Computed values

[HSE06+D3] SbC2N2F5 in Cmcm: calculated bandgap energy = 6.55 eV
[HSE] weberite-type Cd2Sb2O7: calculated bandgap energy = 2.50 eV
[HSE] α-MgH2 in P4_2/mnm: calculated bandgap energy = 4.85 eV
[r²SCAN] V3Pd5Cu in Imm2: calculated bandgap energy = 0.00 eV
[r²SCAN+rVV10] Na2HgSn in Cmcm: calculated bandgap energy = 0.00 eV
[r²SCAN] TiTa3N6 in R3: calculated bandgap energy = 0.00 eV
[r²SCAN] Au3AlO4 in Cccm: calculated bandgap energy = 0.00 eV
[r²SCAN] MgMn3Al2Ge2 in P-4m2: calculated bandgap energy = 0.00 eV